Simulation summary

Task: estimate the rev-vdW-DF2 result for the reaction Ir(cyclo[CCH2CH2CHCHCH2CH2CH])(EtCp)* → Ir(EtCp)* + cyclo[CCH2CH2CHCHCH2CH2CH]* on Ir(100) (remark: this method missed its lab check; an adsorbate's ring lies on the surface, and has nearly left its metal; the saddle has no imaginary mode on a rigid slab; the barrier may be too low, as DFT didn't follow the whole path).
Answer: activation barrier from the adsorbed reactant 1.04 eV

Q: What does rev-vdW-DF2 give for the reaction SiH3Cl* → SiH3* + Cl* on Ni/Si-terminated NiSi(111) precovered with 6.9 Cl per nm² (A = 1.16 nm²) (remark: this method missed its lab check on clean surfaces' barriers; the surface itself rearranges; the layer rearranges into a higher form than its reference, and a lower one may exist; DFT didn't follow the whole path)?
A: The activation barrier from the adsorbed reactant is 1.50 eV and the energy of the transition state relative to the gas-phase reactant is 1.17 eV.

Q: What does rev-vdW-DF2 give for the surface reaction AlH3F_ads → AlH2F_ads + H_ads on RuAl(110), Al/Ru termination (remark: this method missed its lab check; the barrier may be too low, as DFT didn't follow the whole path)?
A: The activation barrier from the adsorbed reactant is 0.07 eV.

Q: What does r2SCAN+rVV10//rev-vdW-DF2 give for the reaction NH3* → NH2* + H* on Al-terminated NiAl(100) (remark: the same calculation in rev-vdW-DF2 missed its lab check)?
A: The activation barrier from the adsorbed reactant is 0.96 eV and the energy of the transition state relative to the gas-phase reactant is -0.47 eV.

Task: estimate the RPBE//rev-vdW-DF2 result for the surface reaction SiHOC(CH3)(CHC(CH3)(O))_ads → acac_ads + SiH_ads on Ru(10-11) (acac: acetylacetonate).
Answer: activation barrier from the adsorbed reactant 0.52 eV

Q: What does optB88-vdW//rev-vdW-DF2 give for the reaction MoI4* → MoI3* + I* on Mo(110) precovered with 7.1 CH3 per nm² (1.12 nm² cell) (remark: the same calculation in rev-vdW-DF2 missed its lab check on clean surfaces' barriers; the layer rearranges into a higher form than its reference, and a lower one may exist; an adsorbed state may be short-lived)?
A: The activation barrier from the adsorbed reactant is 0.56 eV.

Task: estimate the optB88-vdW//rev-vdW-DF2 result for *BHCl → *BH + *Cl over Rh(100) (remark: the same calculation in rev-vdW-DF2 missed its lab check).
Answer: activation barrier from the adsorbed reactant 0.02 eV

Task: estimate the RPBE//rev-vdW-DF2 result for Si3H8* scission to SiH3SiHSiH3* + H* on Si-terminated CoSi2 (111) precovered by 4.0 C5H5 (Cp) nm⁻² (A = 1.49 nm²) (remark: the layer has a lower arrangement that the search missed; the barrier may be too high, as the path starts above the reactants' lowest state; the reactant is unbound in this method, so this means little).
Answer: activation barrier from the adsorbed reactant 2.08 eV